Calculated properties

B3LYP-D4/C-PCM predicts that the second transition state in the aqueous cleavage of the Si-C bond of SiF3-CH2Si(OH)3 (a cluster model of SiC or SiCO) by acid hydrolysis with H3O⁺ (3 further explicit waters, etchant at 1 mol/L, associative path; at this point: Si-C breaks and H transfer) has a Si-C distance (bond to the leaving group) of 2.047 Å and a magnitude of the imaginary frequency of 1151 cm-1. r²SCAN gives an O atom (bonded to 2 Ga and 2 Zn; 2.87 Å from the defect) at interstitial H (charge +1; as a hydroxyl; nearest metals Ga at 2.3 Å, Zn at 2.4 Å, Zn at 2.4 Å, Ga at 2.7 Å and Ga at 3.0 Å) in a-In–Ga–Zn–O with cation ratio In:Ga:Zn = 1:4:1 (remark: not checked against measurements; a learned potential made the glass; without the cell's charged background, about 0.2 eV higher per unit of positive charge; with the core hole its sign may differ) an initial-state O 1s binding-energy shift (relative to its element's mean in the defect-free film) of 0.30 eV and an initial-state O 1s binding-energy shift (relative to the same atom without the defect) of -0.13 eV. PBEsol ΔSCF on r2SCAN+rVV10 geometries gives a surface Zn atom (bonded to 3 O, and to F of the adsorbate; level with the adsorbate-free surface's top heavy atom) beside intact adsorbed MoF6 on pristine (10-10)-oriented slab of wurtzite-phase ZnO (surface concentration Γ = 0.75 nm⁻²) (remark: its lab check passed, but had no case like this; its calibration, in a metal, may not carry over; at best metastable, as a reacted form is lower; a bond of the surface opens) a core-level Zn 2p3/2 binding energy (from the vacuum level of the adsorbate-free surface, calibrated to one measured line) of 1026.71 eV. G0W0@ωB97X-D3(BJ)//ωB97X-D3(BJ) gives gaseous GeMe(OH) (name: hydroxo(methyl)germanium) a binding energy of occupied level 1 (counted from the highest, with levels of like energy grouped) of 8.8 eV, a binding energy of occupied level 2 (counted from the highest, with levels of like energy grouped) of 11.9 eV, a binding energy of occupied level 3 (counted from the highest, with levels of like energy grouped) of 12.2 eV, a binding energy of occupied level 4 (counted from the highest, with levels of like energy grouped) of 13.9 eV, a binding energy of occupied level 5 (counted from the highest, with levels of like energy grouped) of 14.1 eV and a binding energy of occupied level 6 (counted from the highest, with levels of like energy grouped) of 14.7 eV.